Calculated properties

ScGaAl$_{2}$O$_{6}$ (Pna2$_{1}$) by G0W0 with the Bethe-Salpeter equation (from r2SCAN) => calculated optical energy gap from BSE on top of G0W0 6.13 eV, energy of the lowest-lying direct excitonic state at the G₀W₀+BSE level 6.13 eV, calculated exciton binding energy included in the optical gap 0.52 eV
ScSnSbS5 (P21/m) by r2SCAN+rVV10 => V/N 23.9 A^3/atom
Nb$_{3}$Mn (Immm) by r²SCAN => magnetic moment 0.00 μB per atom
Y$_{2}$FeS$_{4}$ (Fd$\bar{3}$m) by r2SCAN+rVV10 => ρ 3.67 g/cm^3, energy relative to the most stable decomposition products 89 meV/atom, cohesive energy 5.50 eV atom⁻¹
zinc-blende cobalt(II) oxide (F$\bar{4}$3m) by r2SCAN+U => calculated minimum vertical gap between the valence and conduction bands 1.59 eV
YWO$_{4}$ (P2$_{1}$/m) by r2SCAN+U => largest atomic magnetic moment 0.34 μ_B, saturation magnetic polarisation J$_{s}$ 0.00 T, ferromagnetic stabilization energy relative to the lowest competing magnetic order -39 meV per magnetic atom
Bi$_{2}$ZnZrO$_{6}$ (P$\bar{3}$m1) by r2SCAN+rVV10 => enthalpy of formation -1.91 eV atom⁻¹
Lu2Zn2O5 (I-42d) by r²SCAN => ρ 7.89 g/cm^3, energy relative to the most stable decomposition products 141 meV/atom, cohesive energy 5.60 eV atom⁻¹
Co$_{4}$Sn$_{5}$ (C2/m) by r²SCAN (remark: the magnetic order is undecided) => largest atomic magnetic moment 1.92 μ_B, absolute spin polarisation at the Fermi level 54 %
ZrMoO5 (P-1) by r2SCAN+rVV10 => V/N 13.5 A^3/atom
ordered Fe$_{2}$AlGe$_{0.5}$Si$_{0.5}$ (P1) by r²SCAN => bulk elastic modulus 147 GPa
Co$_{3}$Ni$_{6}$Pd$_{2}$H$_{5}$(10$\bar{1}$2) surface (P$\bar{3}$m1) by r²SCAN => surface energy γ 1.56 J/m^2
RuTeSe$_{5}$ (P$\bar{1}$), no spin by r2SCAN+rVV10 => V/N 23.6 A^3/atom
SrMg$_{2}$O$_{3}$ (Pmmn) by r2SCAN+rVV10 => ρ 4.07 g/cm^3, energy relative to the most stable decomposition products 76 meV/atom, cohesive energy 5.31 eV atom⁻¹
Cr$_{2}$InC (P6$_{3}$/mmc) by r²SCAN => ferromagnetic stabilization energy relative to the lowest competing magnetic order -147 meV per magnetic atom
BaVO$_{3}$ (I4/mcm) by r2SCAN+U => magnetic moment 0.00 μB per atom
ZrNbFe2Co2Ga2 (P-4m2) by r2SCAN+rVV10 => largest atomic magnetic moment 1.76 μ_B, saturation magnetic polarisation J$_{s}$ 0.00 T, absolute spin polarisation at the Fermi level 0.00 %, ferromagnetic stabilization energy relative to the lowest competing magnetic order -122 meV per magnetic atom
NiRh7S12 (P1), double counting: fixed, bands: r2scan, kelvin: 600 by r2SCAN+DMFT at 600 K with a fixed double counting, paramagnetic => paramagnetic DMFT band gap 0.0 eV, largest long-lived local moment along one axis in paramagnetic DMFT 0.49 μ_B, largest single-axis instantaneous local moment from dynamical mean-field theory 1.19 μ_B
TaMo$_{4}$C (I4/mmm) by r²SCAN => V/N 14.2 A^3/atom
Fe$_{2}$TiAl (Fm$\bar{3}$m), double counting: fixed, bands: r2scan, kelvin: 600 by r2SCAN+DMFT at 600 K with a fixed double counting => magnetic-ion share of the DMFT DOS at the gap edge where that share is smaller (0 if gapless or if a wide band sets the gap) 0.00 %
cotunnite HfO2 (Pnma) by r²SCAN => bulk elastic modulus 251 GPa; vs measured: bulk modulus 340 GPa (PbCl2 type)
Mn$_{2}$TlAs$_{2}$ (I4/mmm) by r²SCAN => enthalpy of formation -0.30 eV atom⁻¹
MgHgGe(111) surface (Pnma) by r2SCAN+rVV10 => surface energy γ 0.49 J/m^2
SnMoN2 (Pca21) by r2SCAN+rVV10 => ρ 7.24 g/cm^3, cohesive energy 5.10 eV atom⁻¹, Fermi-level density of states 0.053 per eV per atom
Ga3S4 (P3m1), no spin by r2SCAN+rVV10 => enthalpy of formation -0.76 eV atom⁻¹
Ba$_{7}$Mo$_{4}$Tc$_{4}$O$_{24}$ (P$\bar{4}$3m), double counting: following, bands: r2scan, kelvin: 600 by r2SCAN+DMFT at 600 K, paramagnetic => paramagnetic DMFT band gap 0.0 eV, long-time μ$_{loc}$ (DMFT) 1.30 μ_B, DMFT local moment μ$_{loc}$ (instantaneous) 2.04 μ_B
TiV$_{8}$ (P$\bar{3}$m1) by GGA-PBEsol => V/N 13.3 A^3/atom
Ni2Pd11Sb2 (C2/m) by r²SCAN => V/N 15.1 A^3/atom
Ta$_{7}$BiP (C2/m) by r2SCAN+rVV10 => enthalpy of formation -0.28 eV atom⁻¹
Ta$_{2}$SbO$_{7}$ (Cc) by r2SCAN+rVV10 => ρ 8.08 g/cm^3, energy relative to the most stable decomposition products 18 meV/atom
Cs$_{2}$LiCu$_{3}$F$_{12}$ (R$\bar{3}$m) by r2SCAN+U => ρ 4.43 g/cm^3, energy relative to the most stable decomposition products -25 meV/atom
CsRbKAuPb$_{3}$Sn (Pmn2$_{1}$) by r2SCAN+rVV10 => shear modulus of elasticity 8 GPa, E 22 GPa